Au2Ga2S3Se [P3m1, No. 156], in the In2Ga2S3Se lattice / PBE+D3(BJ) / density of states within about 0.2 eV of the Fermi level 0.660 states/eV per atom
MgAl2 [Cmcm, No. 63], in the InAl2 lattice / r2SCAN meta-GGA / density of states within about 0.2 eV of the Fermi level 0.376 states/eV per atom